## HgZnSSe in R3m, +3% (0001) biaxial strain
DFT (PBEsol) results
volume: 24.7 A^3/atom